Computed values

* thermal ALD of CoSi on Co/Si-terminated CoSi(100) from Co(Me-amd)2, then Si2Cl6, then H2, doses: 10 Pa for 2 s then 100 Pa for 10 s then 100 Pa for 10 s, with 5 s purges, Me-amd: N,N'-dimethylacetamidinate: a mean-field microkinetic model on optB88-vdW//rev-vdW-DF2 (worse than guessing on published processes) (remark: this model missed its lab check; growth from the precursor alone may be false; the precursor already loosens a ligand as it lands; the model has no sink for the precursor's carbon, so any that stays limits growth; unlimited, CVD-like growth from an endless supply of gas, off the film's composition, with solid C favoured) net GPC (Co, 100 °C) 23 atoms/nm², net GPC (Si, 100 °C) 0.0079 atoms/nm², net GPC (Co, 200 °C) 4700 atoms/nm², net GPC (Si, 200 °C) 0.52 atoms/nm², net GPC (Co, 300 °C) 5900 atoms/nm², net GPC (Si, 300 °C) 2.5 atoms/nm²
* three-step thermal ALD of Co on the Co(0001) surface with sequential Co(CO)3(NO), NH3 and H2 exposures, doses: 10 Pa for 2 s then 100 Pa for 10 s then 100 Pa for 10 s, with 5 s purges: a mean-field microkinetic model on rev-vdW-DF2 (worse than guessing on published processes) (remark: this model missed its lab check; may miss an oxide, with no Hubbard U; the model has no sink for the precursor's carbon, so any that stays limits growth; no growth of Co, with solid Co3O4 favoured; that may be false, as this functional puts deposition too far uphill; not yet steady) net GPC (Co, 100 °C) 0.0074 atoms/nm²